DFT results

crystal; space group; functional; net magnetic moment μ [μB/atom]
Hf2MnVPt4; Cmmm; AM05; 0.6